DFT results

formula; system; functional; remark; enthalpy at 298 K relative to the separated reactants [kJ/mol]
reactant complex of the gas-phase oxidative addition Ru(acac)2(CO) + NH3 → RuH(acac)2(NH2)(CO); "singlet; acac: acetylacetonate"; PBE0-D3(BJ)//ωB97X-D3(BJ); not checked against measurements; -116.5
intermediate of the gas-phase ligand exchange Rh(cod)Cp + AlH3 → RhH(cod) + AlH2Cp; "singlet, with both the old and the new bonds; cod: 1,5-cyclooctadiene"; PW6B95-D3(BJ)//ωB97X-D3(BJ); not checked against measurements; -62.4
reactant complex of the gas-phase ligand exchange WOCl4 + Al(N(CH3)2)3 → WO(N(CH3)2)Cl3 + Al(N(CH3)2)2Cl; singlet; r²SCAN-D4//ωB97X-D3(BJ); not checked against measurements; -117.3
the product complex of the gas-phase oxygen transfer MoO2Br2 + CO → MoOBr2 + CO2; singlet; PBE0-D3(BJ)//ωB97X-D3(BJ); "not checked against measurements; spin-contaminated"; 28.3